the second transition state in the aqueous cleavage of the Si-Si bond of SiF3-SiH3 (a cluster model of silicon) by F⁻ with NH4⁺, 3 further explicit waters, etchant at 1 mol/L, its parts already together, associative path; at this point: Si-O forms / B3LYP-D4/C-PCM / Si-Si distance (bond to the leaving group): 2.351 Å / magnitude of the imaginary frequency: 67 cm-1 / Si-O distance (forming bond): 2.607 Å / angle between the forming bond and the bond to the leaving group: 76 degrees
second transition state in the aqueous oxidation of the Si-Si bond of Si(OH)3-Si(GeH3)3 (a cluster model of SiGe) by HO2⁻, 3 further explicit waters, etchant at 1 mol/L, multistep oxidation; at this point: Si-O forms, Si-Si breaks, O-O breaks and 2 H transfers / B3LYP-D4/C-PCM / Si-Si distance (bond to the leaving group): 2.470 Å / magnitude of the imaginary frequency: 448 cm-1
the first intermediate in the aqueous cleavage of the Si-Si bond of SiF3-SiH2F (a cluster model of silicon) by HF2⁻, 3 further explicit waters, etchant at 1 mol/L, associative path; at this point: adduct / B3LYP-D4/C-PCM / Si-Si distance (bond to the leaving group): 2.340 Å / Si-O distance (new bond): 1.670 Å / angle between the new bond and the bond to the leaving group: 123 degrees
the second transition state in the aqueous oxidation of the Si-Si bond of SiH2(SiH3)-SiH3 (a cluster model of silicon) by HO2⁻, 2 further explicit waters, etchant at 1 mol/L, multistep oxidation; at this point: Si-O forms, Si-Si breaks, O-O breaks and H transfer / B3LYP-D4/C-PCM / Si-Si distance (bond to the leaving group): 2.465 Å / magnitude of the imaginary frequency: 528 cm-1 / Si-O distance (forming bond): 2.507 Å / angle between the forming bond and the bond to the leaving group: 42 degrees
second intermediate in the OH⁻-mediated aqueous cleavage of the Si-Si bond of the silicon model cluster Si(OH)3-SiH2F, 3 further explicit waters, etchant at 1 mol/L, associative path; at this point: with the bond broken and a new group on the center / B3LYP-D4/C-PCM / Si-Si distance (bond to the leaving group): 4.200 Å
third saddle point in the aqueous-phase reaction of NH2O⁻ with the Si-Si bond of SiH(OH)2-SiH3 (Si cluster model), 3 further explicit waters, etchant at 1 mol/L, associative path; at this point: H transfer / B3LYP-D4/C-PCM / Si-Si distance (bond to the leaving group): 4.108 Å / magnitude of the imaginary frequency: 889 cm-1
the second transition state in the aqueous cleavage of the Si-Si bond of Si(OH)F-Si on an edge of a ten-atom cage cut from silicon and capped with H, as on a (100) face (a cluster model of silicon) by water (helped by NH3), 3 further explicit waters, etchant at 1 mol/L, associative path; at this point: Si-Si breaks / B3LYP-D4/C-PCM / Si-Si distance (bond to the leaving group): 2.997 Å / magnitude of the imaginary frequency: 73 cm-1